First-principles data

| compound | space group | functional | magnetization M [μ_B/atom] |
|---|---|---|---|
| Ba₂MgCl₆ | P2₁2₁2₁ | r²SCAN+rVV10 | 0.00 |